Compound & Space group & System & Method & Work function Φ [eV] & measured \\
\hline
Cu$_2$BN(0001) surface & P$\bar{3}$m1 & - & r2SCAN & 4.15 & - \\
NiCoSi(112) surface & C2/m & - & r2SCAN & 4.70 & - \\
Al$_6$RuGe$_2$(10$\bar{1}$0) surface & P$\bar{6}$2m & - & r2SCAN & 3.97 & - \\
Nb$_{12}$Ge$_3$Sb(312) surface & Fm$\bar{3}$ & - & r2SCAN & 3.83 & - \\
MoV$_3$N$_4$(11$\bar{2}$0) surface & P$\bar{6}$m2 & - & r2SCAN & 4.88 & - \\
Sc3B3N & P-3m1 & (0001) surface & r2SCAN & 4.59 & - \\
SnAu$_2$Li(110) surface & Fm$\bar{3}$m & - & r2SCAN & 4.12 & - \\
Ga$_3$In$_2$O$_7$(0001) surface & P6$_3$/mmc & - & r2SCAN & 3.25 & - \\
SnZrS(201) surface & P4/nmm & - & r2SCAN+rVV10 & 4.63 & - \\
TaSi$_2$ (tantalum disilicide) & I4/mmm & (103) facet & r2SCAN & 4.37 & TaSi2 (P6222): work function 4.71 eV (298 K) \\
Mn$_2$GeSi(100) surface & P2$_1$ & - & r2SCAN & 4.46 & - \\
ThYB$_5$(11$\bar{1}$) surface & P2$_1$/c & - & r2SCAN & 2.72 & - \\